First-principles data

Formula  System  Functional  Remark  C_Q (e²qQ/h) of ¹⁷O [MHz]  Quadrupolar asymmetry parameter η$_Q$
amorphous oxide with a metal composition of In:Ga:Zn = 1:3:2  O atom (bonded to 2 Ga and 1 Zn; 3.63 Å from the defect) at an O vacancy holding one H (charge -1; as H on metal; the missing O was bonded to 2 Ga and 1 Zn; nearest metals Ga at 1.5 Å, Ga at 1.6 Å, Zn at 2.0 Å, Ga at 3.5 Å and Zn at 3.5 Å)  r2SCAN  such values missed their lab check; a learned potential made the glass; metals trap two of the electrons, and in HSE06 such forms are almost never as stable as charge +1  5.67  0.49